First-principles data

Formula & Space group & System & Theory & Remark & Result \\
\hline
GaIn₆PAs₆ & Imm2, No. 44 & - & DFT-LDA & - & theoretical energy of the lowest unoccupied state relative to the highest occupied state 0.000 eV \\
(11-20)-oriented PdCo₂La₆ surface & P-31m, No. 162 & 10.4 Å film & GGA-PBEsol & - & D(E) averaged from about 0.2 eV below to about 0.2 eV above EF 1.090 states/eV per atom \\
Ni₂₀Fe₃B₆ & Fm-3m, No. 225 & neutral boron-on-nickel antisite (12-fold site), 29-atom cell & GGA-PBEsol & - & maximum host-atom displacement 0.262 Å \\
Mg4Pd3In & P4/mmm & neutral Mg-on-In antisite, 32-atom cell & r²SCAN & - & mean radial shift ⟨Δr⟩ of the defect's first neighbours (negative if inward) -0.016 Å; maximum host-atom displacement 0.051 Å \\
AlFeMn & P4/nmm, No. 129 & - & GGA-PBEsol & - & wavenumber of the lowest-lying optical phonon at the Brillouin zone centre (negative if imaginary) 147.0 cm^-1 \\
SrCoRuGe2 & I-4m2 & Ir substituting for Co, 1 in 5 & r²SCAN & - & D(E) averaged from about 0.4 eV below to about 0.4 eV above EF 0.471 states/eV per atom \\
Ga4Te2SeS & - & neutral Ga vacancy (site 7 of 8) in a sheet, 32-atom cell & r²SCAN & - & thickness between the outermost atoms 5.333 Å; mean radial shift ⟨Δr⟩ of the defect's first neighbours (negative if inward) 0.083 Å; maximum host-atom displacement 0.657 Å \\
Co₃UScGe & P6₃mc, No. 186 & - & SevenNet-0 (machine-learned potential) & - & bulk modulus 145 GPa \\
Rh₄MnLa₂Ge₃ & P-4m2, No. 115 & neutral manganese-on-lanthanum antisite, 30-atom cell & HSE & not the ground state & D(E) averaged from about 0.4 eV below to about 0.4 eV above EF 0.408 states/eV per atom; spin polarization near the Fermi level -1.38 %; net μ_spin per cell 17.52 Bohr magnetons; highest spin moment of any atom 4.712 Bohr magnetons \\
Hf2NiSi3 & Fmmm & Ge substituting for Si (site 1 of 2), 1 in 18 & PET-OMAD-S (machine-learned potential) & - & energy of substitution 0.6 eV \\
tantalum digermanide & P3₂12, No. 153 & - & DFT-LDA & - & D(E) averaged from about 0.4 eV below to about 0.4 eV above EF 0.322 states/eV per atom \\
Ta3CN2 & P-6m2 & Si substituting for C, 25% Si & r2SCAN+SOC & - & D(E) averaged from about 0.4 eV below to about 0.4 eV above EF 0.307 states/eV per atom \\
(11-20)-oriented Al₃GaInP₅ surface & R3m, No. 160 & 7.8 Å film & GGA-PBEsol & - & surface formation energy 0.8 J m⁻² \\
(010)-oriented Ti₃C surface & Immm, No. 71 & 12.5 Å film & HSE & - & work function 3.5 eV \\
Ti₂Te & I4/mmm, No. 139 & lead substitutional on titanium, 1 in 18 & rev-vdW-DF2 & doubtful: it includes the strain energy of another functional's geometry & energy of substitution 2.3 eV \\
Zn₂AuBaSi & I4mm, No. 107 & aluminum substitutional on zinc, 1 in 10 & optB88-vdW & - & D(E) averaged from about 0.4 eV below to about 0.4 eV above EF 0.376 states/eV per atom \\
Al₂In₂Te₅S & Cm, No. 8 & - & r2SCAN+D3(BJ)-ATM & - & electron effective mass m* 0.56 m_0 \\
AlZn₇ & P-6m2, No. 187 & neutral vacant zinc site (site 2 of 3), 48-atom cell, Zn-rich & GGA-PBEsol & - & defect formation enthalpy ΔHf 0.4 eV \\
HfBe₂ & P6/mmm, No. 191 & - & GGA-PBEsol & - & D(E) averaged from about 0.4 eV below to about 0.4 eV above EF 0.575 states/eV per atom \\
Ti₃GeO₈ & P2, No. 3 & neutral vacant oxygen site (site 2 of 4), 24-atom cell, from the pure elements & r²SCAN & - & defect formation enthalpy ΔHf 5.2 eV \\
silver aluminium telluride & I-42d, No. 122 & vanadium substitutional on silver, 1 in 8 & HSE & - & energy of substitution 0.4 eV \\
AlW₅Ta₆ & Immm, No. 71 & - & r2SCAN+rVV10 & - & mean atomic volume 17 Å³ per atom \\
Sr₆SiSn₂ & P31m, No. 157 & neutral vacant tin site, 27-atom cell, from the pure elements & r²SCAN & - & defect formation enthalpy ΔHf 2.9 eV \\
InRuMg₂ & P6₃/mmc, No. 194 & cadmium substitutional on indium, 1 in 8 & r2SCAN+rVV10 & - & D(E) averaged from about 0.4 eV below to about 0.4 eV above EF 0.501 states/eV per atom \\
layered perovskite Sr2RuO4 & I4/mmm & - & GGA-PBEsol & - & formation energy per atom -2.2 eV/atom \\
LaSb₅O₁₂ & R-3m, No. 166 & bismuth substitutional on antimony (6-fold site), 1 in 10 & AM05 & doubtful: it includes the strain energy of another functional's geometry & energy of substitution 2.6 eV \\
ZrCo₂Si₂ & I4/mmm, No. 139 & scandium substitutional on cobalt, 1 in 10 & r²SCAN & - & energy of substitution 2.0 eV \\
(101)-oriented Cu₄Mg₂Ca surface & I4/mcm, No. 140 & 11.1 Å film & HSE & - & work function 3.6 eV \\
Pd₂Ta & Immm, No. 71 & manganese substitutional on palladium, 1 in 18 & r²SCAN & - & lattice constant a 2.849 Å; unit-cell edge length b 3.876 Å; lattice parameter c 8.445 Å; ⟨d⟩ from the doped site to its 12 NNs 2.797 Å; atomic volume change ΔΩ/Ω0 0.056 % \\
(100)-oriented AgPdSrSi₂ surface & I-4m2, No. 119 & 8.7 Å film & vdW-DF3-opt2 & - & D(E) averaged from about 0.2 eV below to about 0.2 eV above EF 0.558 states/eV per atom \\
Al₄CdMnO₈ & F-43m, No. 216 & - & TM & - & mean atomic volume 10 Å³ per atom \\
Pd₂Ge & P31m, No. 157 & bismuth substitutional on germanium (site 1 of 2), 1 in 9 & TM & - & D(E) averaged from about 0.4 eV below to about 0.4 eV above EF 0.220 states/eV per atom \\